DFT results

| Crystal | Space group | Case | Method | Remark | Result |
|---|---|---|---|---|---|
| dissociation step *TiH(NH2)F → *TiHF + *NH2 on the (100) facet of TiN terminated by both N and Ti | - | - | RPBE//rev-vdW-DF2 | this method puts whole depositions too far uphill | reaction energy (each species adsorbed separately) 1.34 eV |
| gaseous CH3CHCCCH2 | - | 10 Pa in 100 Pa of N2 | unimolecular rate theory on ωB97M(2)//PBE0-D3(BJ) | the same calculation in ωB97M-V missed its lab check on main-group rates; faster routes may be missing | log10 of an upper bound on the total one-step unimolecular decomposition rate in s⁻¹ (100 °C) -28.8; log10 of an upper bound on the total one-step unimolecular decomposition rate in s⁻¹ (200 °C) -19.1; log10 of an upper bound on the total one-step unimolecular decomposition rate in s⁻¹ (300 °C) -12.8; log10 of an upper bound on the total one-step unimolecular decomposition rate in s⁻¹ (400 °C) -8.2; temperature at which an upper bound on the total one-step unimolecular decomposition rate reaches 0.01 s⁻¹ 610 °C |
| Br–W pair (neutral atoms, isolated) | - | lowest electronic state found, relative to the separate atoms | scalar-relativistic LDA | not checked against measurements; lacks spin-orbit coupling, which matters here | interaction energy (1.8 Å apart) 1.107 eV; interaction energy (2 Å apart) -2.617 eV; interaction energy (2.2 Å apart) -4.102 eV |
| Si on B's site in free-standing monolayer h-BN | - | - | HSE06 hybrid DFT | the conduction band edge is a weakly bound state; such values missed their lab check | transition level below conduction band (+1/0) 4.03 eV; transition level below conduction band (0/-1) 1.28 eV |
| reaction MoCp(CO)3* → MoCp(CO)2* + CO* on Mo(110) | - | - | r2SCAN+rVV10//rev-vdW-DF2 | the same calculation in rev-vdW-DF2 missed its lab check | activation barrier from the adsorbed reactant 0.49 eV |
| Sc/F co-substituted polar orthorhombic HfO2, Sc at 6.25% of the cation sublattice and F at 3.12% of the anion sublattice | - | stress-free, one quasi-random Hf30Sc2O62F2 cell, uniform polarization reversal with the polar and spacer layers swapping roles | DFT (PBEsol) | the same calculation in r2SCAN+rVV10 missed its lab check; another path to the same state is lower; real films switch at far lower fields | intrinsic coercive field from the path's steepest slope (forward) 17.5 MV/cm; intrinsic coercive field from the path's steepest slope (backward) 12.9 MV/cm |
| hydroxylated α-cristobalite SiO2(101) (single silanols, 4.9 OH/nm²) | - | band of the Si-O stretch of OH bonded to Hf and Si (mixed with the motion of the slab's own bonds; one mode per cell) at the reacting site before the step O-HfCl3* + H2S → O-HfCl2(SH)* + HCl (earlier: HfCl4 binds at O-H and loses Cl as HCl), 1.6 nm² cell | DFT (PBEsol) | such values missed their lab check in r2SCAN+rVV10; less sure, as it couples to atoms that were held | harmonic wavenumber 809 cm-1 |
| Ru(0001), with a quarter layer of O in hcp hollows (2×2) | - | intact adsorbed tricarbonyl(1,3-cyclohexadiene)ruthenium, coverage 0.99 per nm² | r2SCAN on r2SCAN+rVV10 geometries | - | work function with the adsorbate 4.25 eV |
| iridium adatoms on the (111) face of iridium | - | 1.03 nm² cell | rev-vdW-DF2 | not checked against measurements | mean formation energy per adsorbate (1.0 per nm², against Ir(s)) 1.83 eV; mean formation energy per adsorbate (15.5 per nm², against Ir(s)) -0.01 eV |
| AlN | P63mc | wurtzite structure, in tension along [10-10], other stresses relaxed | r2SCAN meta-GGA | - | transverse strain (along [-12-10], at 1% tensile strain) -0.3 %; transverse strain (along [-12-10], at 2.5% tensile strain) -0.6 %; transverse strain (along [-12-10], at 5% tensile strain) -1.1 %; transverse strain (along [-12-10], at 7.5% tensile strain) -1.4 %; transverse strain (along [-12-10], at 10% tensile strain) -1.7 %; transverse strain (along [-12-10], at 12.5% tensile strain) -1.8 % |
| the aqueous cleavage of the Ge-Ge bond of GeH2(GeH3)-GeH3 (a cluster model of germanium) by water | - | 3 further explicit waters, in pure water, direct path with no adduct | ωB97M-V/SMD//B3LYP-D4 | this method missed its lab check | Gibbs energy of the reactant complex relative to the separated reactants (25 °C) 20.1 kJ/mol; Gibbs energy of the intermediate relative to the separated reactants (with the bond broken and a new group on the center, 25 °C) 154.5 kJ/mol; Gibbs energy of the product complex relative to the separated reactants (25 °C) 36.3 kJ/mol |
| (413) twin boundary of C11b-structured MoSi2 | - | - | r2SCAN + Landauer transport | this method missed its lab check on pure metals' clean boundaries; sensitive to the cell, as the crystal has few channels; may not be converged | specific resistance 32.0 fΩ m²; mean electron reflection probability 79.6 %; Landauer conductance per area 0.02489 ×10¹⁵ S/m² |
| gas-phase dissociative electron attachment e⁻ + 1-C4H8 → CH2CHCH2CH2⁻ + H | - | parent molecule: 1-butene | PBE0-D3(BJ)//ωB97X-D3(BJ) | not checked against measurements | thermochemical threshold energy at 0 K 4.15 eV |
| Bi at the coincidence interface of Cu(111) with N-terminated WC-type TaN(0001) | - | substituting for Cu 2.9 Å from the interface plane, one solute atom per 0.66 nm², matched at 4:3 surface cells, rotated by 30°, TaN strained by -0.6% and -0.6% | r2SCAN meta-GGA | not checked against measurements; an idealized interface, with no sites tried inside the TaN | segregation energy from a substitutional site in bulk Cu (negative if bound) 0.22 eV |
| short-circuited TiN(111)/Al0.67Sc0.33N(0001)/TiN(111) capacitor with a wurtzite film and Ti-terminated electrodes | - | 8 cation planes thick, ordered alloy with zigzag chains of the rarer cation, rock-salt TiN strained to fit the film, abrupt single-domain model, with 1 N added for each outermost cation at its top interface | r2SCAN+rVV10 | not checked against measurements; the electrode is strained by up to 5.6%; an electrode reconstructed | difference between the polarities in the two interfaces' mean electron barrier (polarized up minus down) -0.51 eV; energy difference between the polarities (polarized up minus down) -2.74 J/m²; voltage on the top electrode that makes both polarities equally stable (to first order) 1.24 V |
| W(110) (clean surface) | - | ordered monolayer of the carboxylic acid C19H38O2 (R-COOH → RCOO* + ½ H2, R = octadecyl), 3.54 molecules per nm², 1 per cell | rev-vdW-DF2 | not checked against measurements | work function of the uncoated surface 5.07 eV |
| SiO2 on Si(001) | - | Si atom (bonded to 1 O at 1.65 Å and 3 Si at 2.35 to 2.47 Å; 1.2 Å into the Si from the interface) in a stack | HSE06 ΔSCF | atoms' shifts narrowly missed their lab check; one small model of the interface; the frozen core made Si's shifts 12% too large in test molecules | core-level Si 2p binding-energy shift (relative to the mean line inside the Si) 1.09 eV |
| bond scission of adsorbed CHCHCHC that gives CHCHC* and CH* on the Al-terminated (100) surface of RuAl | - | - | optB88-vdW//rev-vdW-DF2 | not checked against measurements | reaction energy (each species adsorbed separately) 0.58 eV |
| Pd–Au pair (neutral atoms, isolated) | - | lowest electronic state found, relative to the separate atoms | scalar-relativistic MP2 | not checked against measurements | interaction energy (1.5 Å apart) 30.23 eV; interaction energy (1.6 Å apart) 18.48 eV; interaction energy (1.8 Å apart) 6.033 eV; interaction energy (2 Å apart) 0.994 eV; interaction energy (2.2 Å apart) -0.857 eV; interaction energy (2.4 Å apart) -1.325 eV |
| an O vacancy near the interface of Al2O3 on 4H-SiC(0001) | - | 0.8 Å into the amorphous Al2O3 from interface 1, the Si face, (0001), of 4H-SiC against Al2O3, total charge +1, reaction: H in the O vacancy → the vacancy + H on a nearby anion | HSE06 hybrid DFT | one path at one site in one model; not checked against measurements | forward barrier 2.58 eV |
| non-crystalline In–Ga–Zn oxide with [In]:[Ga]:[Zn] = 3:2:1 | - | O atom (neighbours Ga at 1.90 Å (which has 4 O), In at 2.14 Å (5 O), In at 2.19 Å (6 O); 3.43 Å from the defect) at an O vacancy (charge +1; the missing O was bonded to 1 In, 1 Ga and 2 Zn; nearest metals Ga at 1.9 Å, Zn at 2.2 Å, Zn at 2.2 Å, In at 2.4 Å and In at 3.5 Å) | HSE06 on r2SCAN geometries | a learned potential made the glass; it may ionize in a larger cell; this form is never the stable one in HSE06 | net s spin on the atom (in its PAW sphere) 0.009 electrons; net p spin on the atom (in its PAW sphere) 0.072 electrons |
| Rh | Fm-3m | free-standing 1.32 nm thick (111) film, 6 atomic layers, 300 K, current along [10-1] | PBEsol on rescaled r2SCAN geometries | not checked against measurements; functionals differ widely on its moments | ballistic conductance per width 32.4 G₀/nm; ballistic conductance per cross-sectional area 1.92 ×10¹⁵ S/m²; ratio to the bulk's ballistic conductance per area 0.824; ratio to the bulk's conductivity (at the same constant relaxation time) 0.642 |
| amorphous InGaZnO4 of low density (5.24 g/cm³) | - | O atom (of a hydroxyl; neighbours Zn at 2.01 Å (which has 4 O), Zn at 2.10 Å (4 O), Zn at 2.19 Å (4 O); H at 0.988 Å; 0.99 Å from the defect) at interstitial H (charge -1; as a hydroxyl; nearest metals Zn at 2.4 Å, Zn at 2.5 Å, Zn at 2.6 Å, In at 3.1 Å and Ga at 3.3 Å) | r2SCAN ΔSCF | a learned potential made the glass; metals trap two of the electrons, and in HSE06 such forms are almost never as stable as charge +1; includes a lasting rearrangement of the glass; without the cell's charged background, about 0.2 eV higher per unit of positive charge | core-level O 1s binding-energy shift (relative to its element's mean in the defect-free film) 1.00 eV |
| a-Al2O3 (7.2 OH/nm²) | - | reaction [C6H6N]* + Mo(MeCp)(CO)2(NO) → [C6H6N]Mo(MeCp)(CO)(NO)* + CO (Mo(MeCp)(CO)2(NO) = dicarbonyl(methylcyclopentadienyl)(nitrosyl)molybdenum) at a full inhibitor layer of aniline (bound by aniline + OH* → C6H6N* + H2O; 4.5 per nm²), 1.11 nm² cell | HSE06-D3(BJ)//r2SCAN+rVV10 | not checked against measurements; from a constrained structure, not a true saddle; one patch of a glass that a learned potential made; the slab has a lower form | transition-state energy (relative to the separated reactants) 4.28 eV; activation barrier (from the adsorbed state) 4.92 eV |
| gas-phase reaction WO(NMe2)4 → W(O)H(NMe2)3 + MeN=CH2 | - | - | r2SCAN-D4//PBE0-D3(BJ) | not checked against measurements | activation enthalpy at 298 K (one step) 159.9 kJ/mol |
| first transition state in the aqueous oxidation of the Si-Si bond of SiH-Si across the dimer of a nine-atom cage cut from Si(100) and capped with H (a cluster model of silicon) by H2O2 | - | 3 further explicit waters, etchant at 1 mol/L, multistep oxidation; at this point: Si-O forms and 2 H transfers | ωB97M-V/SMD//B3LYP-D4 | - | Si-Si Wiberg bond order (bond to the leaving group) 0.94; intrinsic atomic orbital charge on the central Si 0.03 e; intrinsic atomic orbital charge on the leaving Si 0.28 e |
| the reaction RhF6(g) + 7 AlI3(g) → RhAl(s) + 6 AlFI2(g) + 9/2 I2(g) | - | - | ωB97M(2) with measured sublimation enthalpies and rev-vdW-DF2's formation energy of the solid | the same calculation in ωB97M-V missed its lab check | reaction enthalpy at 298 K -9.95 eV |
| a free-standing (-101) film of 8 cation layers cut from monoclinic (P21/c) Hf0.5Zr0.5O2 | - | Hf and Zr in alternate planes, at -1.5% biaxial strain, bare | one-shot HSE06 on r2SCAN+rVV10 orbitals and geometries | not checked against measurements; the k-mesh can miss a band edge | ionisation energy (mean of both faces) 7.42 eV; electron affinity (mean of both faces) 2.04 eV; calculated band gap (counting any surface states) 5.4 eV |
| gaseous CH2Cl2 | - | name: dichloromethane | B2GP-PLYP-D3(BJ)//ωB97X-D3(BJ) | - | vertical ionization energy 11.30 eV; adiabatic ionization energy 10.96 eV |
| zinc-blende GaAs | F-43m | interstitial N, charge 0, spin 1/2, about C2v symmetry, nucleus: Ga with 4 As at 2.46 to 2.49 Å, 6.28 Å from the atom with the most spin, mean of 2 alike | DD-PBE0 on HSE06 geometries | the isotropic part lacks core polarization | isotropic ⁶⁹Ga hyperfine coupling a 29.6 MHz; axial ⁶⁹Ga hyperfine coupling b (A∥ = a + 2b) 2.24 MHz |
| HfAl2O5 in non-crystalline form | - | one He atom, at one cell's lowest site, centred 2.44 Å from the nearest atom of the undisturbed glass, closest contact He to O 2.51 Å, at rest | r2SCAN+rVV10 | a learned potential made the glass | harmonic wavenumber of the guest with the glass held still (highest mode) 360 cm-1; harmonic wavenumber of the guest with the glass held still (2nd highest mode) 290 cm-1; harmonic wavenumber of the guest with the glass held still (3rd highest mode) 90 cm-1 |
| wurtzite Al0.67Sc0.33N(0001) film sandwiched between two Al(111) electrodes under short-circuit boundary conditions | - | 8 cation planes thick, ordered alloy with zigzag chains of the rarer cation, fcc Al strained to fit the film, abrupt single-domain model, with 1 N added for each outermost cation at its top interface, polarized away from the top interface | r2SCAN+rVV10 | not checked against measurements; an electrode reconstructed | out-of-plane zero-field polarization of the structure in the film's middle (counted from the layered hexagonal structure) 102.7 μC/cm²; electric displacement field in the film's middle 101.3 μC/cm²; out-of-plane strain in the film's middle (relative to the bulk at the same in-plane lattice) -0.3 % |